DFT results

Crystal & Space group & Functional & Calculated E$_{gap}$ with SO coupling [eV] \\
\hline
Zr2As2TeSe & Imm2 & HSE & 0.00 \\
CaIn2UTe4 & P2/m & r2SCAN+rVV10 & 0.00 \\
YPdPt & Cmcm & r²SCAN & 0.00 \\
V$_2$MnCoIr$_2$Ga$_2$ & P-4m2 & r²SCAN & 0.00 \\
La$_2$Ga$_2$Sn & Cmcm & r²SCAN & 0.00 \\
Cs2MoI5Br & I4mm & r2SCAN+U+rVV10 & 0.00 \\
Y$_3$Cu$_2$CmO$_8$ & P4mm & r²SCAN & 0.00 \\
Ca$_2$Rh$_2$In$_3$Sn & Cm & r²SCAN & 0.00 \\
AuInSb & P3m1 & r2SCAN+rVV10 & 0.00 \\
VTe$_3$ & P2$_1$/m & r2SCAN+rVV10 & 0.00 \\
Nb$_2$RuTe$_4$ & C2/m & HSE & 0.00 \\
Sc3TaCo4 & P4/mmm & r²SCAN & 0.00 \\
Pt$_2$Te$_3$ & R-3c & HSE & 0.00 \\
Sr$_2$AgAuP$_2$ & P-6m2 & HSE & 0.00 \\
ordered Pt$_2$Sn$_{0.5}$Si$_{0.5}$ & R-3m & r²SCAN & 0.00 \\
Ag2PbPdBr8 & P2/m & r2SCAN+rVV10 & 0.00 \\
La$_4$Ru$_2$Sn & Cc & r²SCAN & 0.00 \\
Sr$_2$Ir$_3$ZnGa$_4$ & P-4m2 & r²SCAN & 0.00 \\
WNi3Zn2 & P4/mmm & r²SCAN & 0.00 \\
SrNi3Ir2 & Cmcm & r²SCAN & 0.00 \\
EuYTl$_2$ & P4/mmm & r²SCAN & 0.00 \\
TaNi$_2$Se$_6$ & C2/m & r2SCAN+rVV10 & 0.00 \\
Ti$_3$Ni$_2$Ir & Cmmm & r²SCAN & 0.00 \\
La3AsTe2 & P-3m1 & HSE & 0.00 \\